First-principles data

Task: estimate the ωB97M-V//ωB97X-D3(BJ) result for the gas-phase dissociative ionization e⁻ + InMe(NEtMe) → InMe + NEtMe⁺ (rearranged) + 2 e⁻ (remark: not checked against measurements).
Answer: thermochemical threshold energy at 0 K 6.22 eV

Task: estimate the ωB97M-V//ωB97X-D3(BJ) result for the gas-phase dissociative electron attachment e⁻ + RhCp(C2Me2)(CO) → RhCp(C2Me2)⁻ + CO (C2Me2: 2-butyne) (remark: not checked against measurements; far from the other functionals).
Answer: thermochemical threshold energy at 0 K 0.45 eV

Q: What does ωB97M-V//ωB97X-D3(BJ) give for the gas-phase dissociative electron attachment e⁻ + EtCHO → CH2CH2CHO⁻ + H (parent molecule: propanal) (remark: not checked against measurements)?
A: The thermochemical threshold energy at 0 K is 3.69 eV.

Q: What does r2SCAN-D4//ωB97X-D3(BJ) give for the gas-phase dissociative ionization e⁻ + CH2FCH2F → CH2FCH2⁺ (rearranged) + F + 2 e⁻ (parent molecule: 1,2-difluoroethane)?
A: The thermochemical threshold energy at 0 K is 12.36 eV.

Q: What does r2SCAN-D4//ωB97X-D3(BJ) give for the gas-phase electron-impact dissociative ionization e + MoOCl → MoCl⁺ + O + 2e (remark: not checked against measurements)?
A: The thermochemical threshold energy at 0 K is 14.60 eV.

Q: What does ωB97M-V//ωB97X-D3(BJ) give for the dissociation of gas-phase CuCl(PH3) on electron capture into neutral Cl and a loose fragment complex of overall formula Cu(PH3)⁻ (remark: not checked against measurements)?
A: The thermochemical threshold energy at 0 K is 4.19 eV.

Task: estimate the ωB97M-V//ωB97X-D3(BJ) result for dissociative electron attachment to gas-phase InFBr yielding InBr⁻ + F (remark: not checked against measurements).
Answer: thermochemical threshold energy at 0 K 2.24 eV

Task: estimate the PBE0-D3(BJ)//ωB97X-D3(BJ) result for the electron-impact fragmentation of P(O)H2 gas into the cation P(O)H⁺ and the atomic anion H⁻ (remark: not checked against measurements).
Answer: thermochemical threshold energy at 0 K 11.85 eV

Task: estimate the CCSD(T)//ωB97X-D3(BJ) result for dissociative ionization of gaseous CoOI2 by electron impact to give rearranged CoOI⁺, neutral I and 2 outgoing electrons (remark: not checked against measurements; includes a large, rough spin-orbit shift; a ground state's spin is unsure).
Answer: thermochemical threshold energy at 0 K 10.13 eV

Q: What does PBE0-D3(BJ)//ωB97X-D3(BJ) give for the gas-phase ion-pair process e⁻ + B(SH)2 → B(SH)⁺ + SH⁻ + e⁻ (remark: not checked against measurements)?
A: The thermochemical threshold energy at 0 K is 10.49 eV.

Q: What does ωB97M-V//ωB97X-D3(BJ) give for dissociative electron attachment to gas-phase InHFCl yielding InFCl⁻ + H (remark: not checked against measurements)?
A: The thermochemical threshold energy at 0 K is -0.34 eV.

Task: estimate the ωB97M-V//ωB97X-D3(BJ) result for the gas-phase dissociative ionization e⁻ + Ir(NMe2)2 → Ir(NMe2) + NMe2⁺ + 2 e⁻ (remark: not checked against measurements; a ground state's spin is unsure; the ion is taken intact, though it has a lower isomer).
Answer: thermochemical threshold energy at 0 K 12.11 eV

Q: What does PBE0-D3(BJ)//ωB97X-D3(BJ) give for the gas-phase dissociative electron attachment e⁻ + IrCp(NCMe) → IrCp⁻ + MeCN (NCMe: acetonitrile) (remark: not checked against measurements)?
A: The thermochemical threshold energy at 0 K is 0.80 eV.

Task: estimate the B2GP-PLYP-D3(BJ)//ωB97X-D3(BJ) result for the gas-phase dissociative electron attachment e⁻ + MoO(acac)2 → Mo(acac)2⁻ (rearranged) + O (acac: acetylacetonato) (remark: not checked against measurements; a ground state's spin is unsure).
Answer: thermochemical threshold energy at 0 K 5.65 eV

Task: estimate the PBE0-D3(BJ)//ωB97X-D3(BJ) result for the gas-phase dissociative ionization e⁻ + ZrF2(OH)2 → ZrF(OH)2⁺ + F + 2 e⁻ (remark: not checked against measurements).
Answer: thermochemical threshold energy at 0 K 13.36 eV

Q: What does PBE0-D3(BJ)//ωB97X-D3(BJ) give for the gas-phase dissociative electron attachment e⁻ + IrF(NH2) → IrF + NH2⁻ (remark: not checked against measurements; includes a large, rough spin-orbit shift; a ground state's spin is unsure)?
A: The thermochemical threshold energy at 0 K is 3.19 eV.

Q: What does ωB97M-V//ωB97X-D3(BJ) give for dissociative electron attachment to gas-phase SeO2F yielding SeO2⁻ + F (remark: not checked against measurements)?
A: The thermochemical threshold energy at 0 K is -0.14 eV.

Task: estimate the r2SCAN-D4//ωB97X-D3(BJ) result for the gas-phase dissociative ionization e⁻ + Hf(EtCp) → Hf + EtCp⁺ + 2 e⁻ (remark: not checked against measurements; an atom's spin-orbit lowering may be too small; a ground state's spin is unsure).
Answer: thermochemical threshold energy at 0 K 11.96 eV

Task: estimate the r2SCAN-D4//ωB97X-D3(BJ) result for the gas-phase EI fragmentation pathway TaHCl3 + e⁻ → TaCl3 + H⁺ + 2e⁻ (remark: not checked against measurements; a ground state's spin is unsure).
Answer: thermochemical threshold energy at 0 K 16.41 eV

Task: estimate the PBE0-D3(BJ)//ωB97X-D3(BJ) result for the gas-phase electron-impact dissociative ionization e + ReOBr → ReBr⁺ + O + 2e (remark: not checked against measurements; includes a large, rough spin-orbit shift).
Answer: thermochemical threshold energy at 0 K 14.13 eV

Task: estimate the PBE0-D3(BJ)//ωB97X-D3(BJ) result for the gas-phase dissociative ionization e⁻ + Si(allyl)H3 → SiH3⁺ + allyl + 2 e⁻ (remark: not checked against measurements).
Answer: thermochemical threshold energy at 0 K 11.10 eV

Q: What does ωB97M-V//ωB97X-D3(BJ) give for the gas-phase dissociative electron attachment e⁻ + Al(acac) → Al + acac⁻ (acac: acetylacetonato) (remark: not checked against measurements)?
A: The thermochemical threshold energy at 0 K is 2.50 eV.

Q: What does r2SCAN-D4//ωB97X-D3(BJ) give for the gas-phase ion-pair formation e⁻ + NClBr → NBr⁺ + Cl⁻ + e⁻ (remark: not checked against measurements)?
A: The thermochemical threshold energy at 0 K is 9.16 eV.

Q: What does r2SCAN-D4//ωB97X-D3(BJ) give for the gas-phase dissociative ionization e⁻ + CH3CF3 → CH3CF2 + F⁺ + 2 e⁻ (parent molecule: 1,1,1-trifluoroethane)?
A: The thermochemical threshold energy at 0 K is 22.80 eV.